First-principles data

* MoW2Se2Te4 in P-6m2, neutral Se-on-Mo antisite defect, 36-atom cell: DFT-LDA total spin moment per cell 0.001 μB, max. atomic spin moment ms 0.000 μB
* 3R-MoS2 in R3m, Bi substituting for Mo, 1 in 12: r²SCAN+D3(BJ) total spin moment per cell 1 μB, max. atomic spin moment ms 0.220 μB
* Fr2AgInCl6 in Fm-3m, Zn substituting for In, 1 in 4: r²SCAN+rVV10 (remark: doubtful) total spin moment per cell 0.250 μB, max. atomic spin moment ms 0.035 μB
* FrMnF3 in Pm-3m, neutral Fr vacancy, 30-atom cell: r²SCAN total spin moment per cell 1 μB, max. atomic spin moment ms 4.464 μB
* MnTe2S6 in C2/m, neutral S monovacancy (next to 1 Mn), 27-atom cell: BEEF-vdW total spin moment per cell 8.999 μB, max. atomic spin moment ms 3.488 μB
* beta-KP2SbSe6, Ba incorporated on the K sublattice, 1 in 4: GGA-PBEsol total spin moment per cell 0.999 μB, max. atomic spin moment ms 0.216 μB
* CaF2 in Fm-3m, Nb incorporated on the Ca sublattice, 7.69% Nb: HSE (remark: doubtful: a missing or small moment may come from starting with too little spin, or none) total spin moment per cell 1 μB, max. atomic spin moment ms 0.781 μB
* GdSF in P4/nmm, Cl substituting for S, 1 in 8: GGA-PBEsol (remark: doubtful) total spin moment per cell 55.22 μB, max. atomic spin moment ms 6.850 μB
* HfSi2C3 in P3m1, Ta incorporated on the Si sublattice (site 3 of 4), 1 in 16: AK13 total spin moment per cell 1 μB, max. atomic spin moment ms 0.208 μB
* MgLi2I4 in Cmmm, neutral I-on-Mg antisite defect, 42-atom cell: GGA-PBEsol total spin moment per cell 3 μB, max. atomic spin moment ms 1.080 μB
* ZnCd3SeTe3 in Pmm2, Bi incorporated on the Te sublattice (next to 3 Cd and 1 Zn), 1 in 12: r²SCAN total spin moment per cell 1 μB, max. atomic spin moment ms 0.201 μB
* MoO3-II in P2_1/m, P incorporated on the Mo sublattice, 25% P: mBEEF total spin moment per cell 1 μB, max. atomic spin moment ms 0.619 μB
* MnB in I4_1/amd: r²SCAN total spin moment per cell 35.13 μB, max. atomic spin moment ms 2.337 μB
* Sc2MnS4 in C2/m, Cu substituting for Mn, 1 in 4: r²SCAN+rVV10 total spin moment per cell 4.051 μB, max. atomic spin moment ms 4.345 μB
* NiSrH6 in R-3m, neutral H monovacancy, 32-atom cell: DFT-LDA (remark: doubtful) total spin moment per cell 0.333 μB, max. atomic spin moment ms 0.134 μB
* laitakarite (Bi4Se3), Cr incorporated on the Bi sublattice (6-fold site), 1 in 16: rVV10 (remark: doubtful: the moment doesn't fit the electron count, so bands are partly filled on this k-mesh) total spin moment per cell 3.236 μB, max. atomic spin moment ms 3.154 μB
* CoHgC4N4S4 in I-4, B incorporated on the C sublattice, 12.5% B: GGA-PBEsol total spin moment per cell 7 μB, max. atomic spin moment ms 2.441 μB
* SiO2 in P2_12_12_1, Li incorporated on the Si sublattice (site 1 of 2), 1 in 8: GGA-PBEsol total spin moment per cell 3 μB, max. atomic spin moment ms 0.611 μB
* Fe3RuTa2 in P6_3/mmc, neutral Ta-on-Ru antisite defect, 36-atom cell: r²SCAN+rVV10 (remark: doubtful) total spin moment per cell 41.27 μB
* γ-WO3, Mg incorporated on the W sublattice (site 1 of 2), 1 in 8: GGA-PBEsol (remark: doubtful: the moment doesn't fit the electron count, so bands are partly filled on this k-mesh) total spin moment per cell 3.333 μB, max. atomic spin moment ms 0.696 μB
* InCd2LiTe4 in I-42m, Sn incorporated on the In sublattice, 1 in 4: PBEsol+D3 (remark: doubtful) total spin moment per cell 0.452 μB, max. atomic spin moment ms 0.088 μB
* MoWSSe3 in P-6m2, Sb incorporated on the Mo sublattice, 1 in 6: r²SCAN+rVV10 (remark: doubtful) total spin moment per cell 0.360 μB, max. atomic spin moment ms 0.147 μB
* langasite-type Ba3Ga3Si2NbO14, Al incorporated on the Si sublattice, 1 in 4: GGA-PBEsol total spin moment per cell 1 μB, max. atomic spin moment ms 0.278 μB
* TaSrNO2 in I4cm, C incorporated on the N sublattice, 1 in 8: r²SCAN total spin moment per cell 1 μB, max. atomic spin moment ms 0.422 μB